Simulation summary

When the reaction HCHO* → CH2* + O* on Al-terminated Ni2Al3(10-11) is calculated with harmonic transition-state theory on optB88-vdW//rev-vdW-DF2 (remark: the same calculation in rev-vdW-DF2 missed its lab check on barriers), the log10(kf/s⁻¹) at 200 °C is 5.8, the log10(kf/s⁻¹) at 300 °C is 7.2, the log10(kf/s⁻¹) at 400 °C is 8.2, the log10 kb (s⁻¹ per site, unit coverages) at 300 °C is -8.7 and the log₁₀ of the surface reaction probability per collision from the gas phase at 300 °C is 0.0.
We ran PBEsol ΔSCF on r2SCAN+rVV10 geometries on a C atom (bonded to H and 2 C; one of 5 alike) of intact adsorbed aniline on adsorbate-free In2O3(111) in the bixbyite structure (surface coverage 0.56 nm⁻²) and found that its BE(C 1s) relative to E_vac of the surface prior to adsorption (single-line experimental calibration) is 290.33 eV.
When an As_2O≡Ga• centre near the interface of Al2O3 on cation-terminated In0.5Ga0.5As(001) (0.5 Å into the In0.5Ga0.5As from interface 1, the upper cation-terminated (001) face of In0.5Ga0.5As against Al2O3, total charge 0, reaction: among the atoms of Ga• + HCl, a step that breaks As-In, In-O, O-Al and Cl-H and forms In-O, In-Cl, Ga-H and Al-O) is calculated with r2SCAN+rVV10 (remark: one path at one site in one model; an end point may not be fully relaxed; not checked against measurements), the EFS relative to neutral DB + HCl(g) is -0.78 eV.
When the CH3CH2CH2* → CH3CHCH2* + H* step on Al-terminated D0₂₃-ZrAl3(110) is calculated with RPBE//rev-vdW-DF2 (remark: not checked against measurements), the reaction energy E_rxn, non-interacting separate adsorbates is 0.21 eV.